First-principles data

Task: estimate the rev-vdW-DF2 result for adsorbed N atom on Ru(0001).
Answer: minimum adsorbate–surface N–Ru distance 1.92 Å